First-principles data

The point defect Y_Al in wurtzite AlN (charge +1, spin 1/2, about Cs symmetry, nucleus: Al with 4 N at 1.85 to 1.96 Å, 1.96 Å from the atom with the most spin) was studied in HSE, where its quadrupole coupling eQVzz/h of ²⁷Al equals 11.5 MHz, its field-gradient asymmetry η equals 0.41, its net spin on the atom (in its Voronoi cell) equals -0.002 electrons, its net s spin on the atom (in its PAW sphere) equals -0.002 electrons, its net p spin on the atom (in its PAW sphere) equals -0.004 electrons and its net d spin on the atom (in its PAW sphere) equals 0.003 electrons.
An ordered monolayer of the alkene C8H8 (Si-H* + R-CH=CH2 → Si-CH2CH2R*, R = phenyl) on H-terminated Si(110) (one H per surface Si atom) (molecules packed at 3.19 per nm², 2 to a cell) was studied in optB88-vdW on rev-vdW-DF2 geometries (remark: this kind of calculation missed its lab check; such changes were mostly too negative), where its change in work function on coating (the step in the vacuum level, with no band bending) equals -0.27 eV.
the reaction Ni(iPr-dad)2(g) + 10 CH3CH2OH(g) → Ni(s) + 10 CH2CHOH(g) + 4 HCN(g) + 12 CH4(g) (iPr-dad: 1,4-diisopropyl-1,4-diazabutadiene) was studied in optB88-vdW//rev-vdW-DF2 (remark: this method missed its lab check, putting depositions too far uphill), where its electronic reaction energy equals 9.62 eV, its reaction free energy with each gas at 1 bar (200 °C) equals -2.98 eV, its reaction free energy with each gas at 1 bar (300 °C) equals -5.26 eV and its reaction free energy with each gas at 1 bar (400 °C) equals -7.52 eV.
the S_Zr defect 4.6 Å beneath the Si-terminated (021) surface of ZrSi2 (setting with b > a > c, off-site relaxation of S) was studied in BEEF-vdW on rescaled rev-vdW-DF2 geometries (remark: the same calculation in rev-vdW-DF2 missed its lab check on pure metals), where its substitution energy (S taken from gaseous H2S minus H2, Zr returned to solid Zr) equals 4.18 eV.